Computed values

low-density a-InGaZnO₄ model with ρ = 5.24 g·cm⁻³, O atom (bonded to 1 In, 1 Ga and 1 Zn at 1.87 to 2.07 Å), pristine structure from quench run 1 / HSE06 on r2SCAN geometries (remark: such values missed their lab check; a learned potential made the glass; the sign means little, as η is near 1) / C_Q(¹⁷O) -4.62 MHz